Calculated properties

r²SCAN+rVV10 run on bare molybdenum(110), (dimethylamino)dimethyl(3,3,3-trifluoropropyl)silane adsorbed, lateral cell area: 1.12 nm² finished: nearest-neighbor distance from the molecule's N to surface Mo = 2.45 Å, maximum relative elongation of the molecule's Si–N bonds on adsorption = 5 %, Q_Bader(adsorbate) = -0.18 e